trigonal diphosphorus triselenide (P-3m1)
functional: DFT (LDA)
remark: without LO-TO splitting
top zone-centre optical mode: 370 cm⁻¹

rhombohedral ordered Hg0.75Cd0.25Se (R3m)
functional: DFT-r2SCAN
remark: without LO-TO splitting
top zone-centre optical mode: 183 cm⁻¹

orthorhombic Al3GaC2O2 (Fmm2)
functional: DFT-r2SCAN
remark: without LO-TO splitting
top zone-centre optical mode: 825 cm⁻¹

orthorhombic Li5NBr2 (Immm)
functional: DFT-PBEsol
remark: without LO-TO splitting
top zone-centre optical mode: 663 cm⁻¹

trigonal Cd3Zn3SeTe5 (P3m1), at a pressure of 1 GPa
functional: DFT-r2SCAN
remark: without LO-TO splitting
top zone-centre optical mode: 223 cm⁻¹

two-layer pseudowollastonite (CaSiO3) (C2/c), +2% biaxial strain in the (001) plane
functional: DFT-r2SCAN
remark: without LO-TO splitting
top zone-centre optical mode: 1165 cm⁻¹

AgCuZnSiSe4 (I-4)
functional: HSE03+SOC
remark: without LO-TO splitting
top zone-centre optical mode: 412 cm⁻¹

Sc2Se (P4/nmm), on the lattice of Sc2S
functional: MACE-MPA-0 (machine-learned potential)
remark: without LO-TO splitting
top zone-centre optical mode: 238 cm⁻¹